compound	case	functional	remark	net spin polarization N↑ − N↓ in charge state +1 [μ_B]	nearest-neighbor distance of the O atom, to Zn, charge state +1 [angstrom]	atomic charge of O in the intrinsic atomic orbital basis, charge state +1 [e]	maximum Hirshfeld spin moment on a single atom (O), charge state +1 [μ_B]
interstitial O near the a-SiO2/a-InGaZnO4 interface in structure model 2	at a depth of 4.0 Å in amorphous InGaZnO4 from interface 2, first shell of 2 In + 1 Zn for defect charge +1 and 2 In + 1 Zn for -2	HSE06 hybrid DFT	one site in one model; the defect moves or rebonds away from this site	1	1.955	-0.99	0.58